## triclinic CoP₃O₉ (space group P1̄)
r²SCAN+U results
mean Bader effective charge QB of Co: 1.90 e
mean Bader effective charge QB of P: 3.88 e
mean Bader effective charge QB of O: -1.50 e

## monoclinic Sn₄In₃Ag₂ (space group C2/m)
DFT (r2SCAN) results
reflectivity at 450 nm: 79 %
reflectivity at 550 nm: 80 %
reflectivity at 633 nm: 80 %
reflectivity at 650 nm: 80 %

## monoclinic ErNd₂Cs₃Se₆ (space group C2/m)
r²SCAN+rVV10 shifted to the HSE06 gap results
refractive index at 589 nm normal to the ab plane: 2.36
refractive index nb at 589 nm: 2.48
a-axis refractive index at 589 nm: 2.48

## HfZrNi (space group Fmmm)
DFT (r2SCAN) results
density of states at the Fermi level with spin-orbit coupling: 0.74 per eV per atom
atomization energy per atom with SOC: 5.71 eV atom⁻¹

## Ca2SbBr (space group C2/c)
r²SCAN+rVV10 results
shortest Ca–Sb distance: 3.06 Å
shortest Ca–Br distance: 3.15 Å

## andremeyerite Fe₂BaSi₂O₇
hybrid DFT (HSE06) results
max abs(m) in Fe atomic spheres: 3.38 Bohr magnetons

## CsI (space group Fm-3m)
r²SCAN+rVV10 results
G: 4.6 GPa
elastic modulus: 12.1 GPa
negative ratio of transverse to axial strain: 0.32
crystallographic density Dx: 3.82 g/cm³
bulk modulus −V(∂P/∂V): 11.2 GPa
AU: 7.3
measured: CsI (CsCl type, Pm-3m): shear modulus 7.3 GPa, density 4.51 g/cm³; CsI (Pm-3m): Young's modulus 18 GPa, bulk modulus 12.6 GPa; CsI (cubic, Pm-3m): Poisson's ratio 0.27 (293 K, polycrystal average from single-crystal data)

## monoclinic NiAg₂Br₆ (space group P2₁/c)
r²SCAN+U+rVV10 results
orbital-resolved DOS at EF for Ag 4d (eV⁻¹ per Ag atom): 0.44
orbital-resolved DOS at EF for Ni 3d (eV⁻¹ per Ni atom): 0.031
orbital-resolved DOS at EF for Br 4p (eV⁻¹ per Br atom): 0.41

## Y3ScFe8 (space group R3m)
DFT (r2SCAN) results
average atomic basin volume of yttrium from Bader analysis: 15.1 Å^3
average atomic basin volume of scandium from Bader analysis: 11.7 Å^3
average atomic basin volume of iron from Bader analysis: 17.0 Å^3

## CaIrAl2 (space group Cmcm)
DFT (r2SCAN) results
density of states at the Fermi level with spin-orbit coupling: 0.43 per eV per atom
atomization energy per atom with SOC: 4.67 eV atom⁻¹

## tetragonal Ga₃Zn₄PtCa₂ (space group P4̄m2)
DFT (r2SCAN) results
5d orbital population per Pt atom (occupied states): 9.3
occupied Pt 5d band center relative to the Fermi level: -3.18 eV
3d orbital population per Zn atom (occupied states): 10
occupied Zn 3d band center relative to the Fermi level: -7.54 eV
4s orbital population per Ga atom (occupied states): 1.6
occupied Ga 4s band center relative to the Fermi level: -6.54 eV

## monoclinic C₁₄H₁₀CdN₁₂S₂ (space group C2/c)
r²SCAN with spin–orbit coupling results
spin splitting of the valence band: 0.00 meV
k-linear spin-splitting coefficient of the valence band: 0.00 eV Å
CB spin splitting: 0.00 meV
coefficient α of the linear-in-k spin splitting in the conduction band: 0.00 eV Å